First-principles data

HSE06 predicts that orthorhombic LiTl2VCl5 (#36) has a sizes of the largest moments within atomic spheres (V) of 2.51 μB.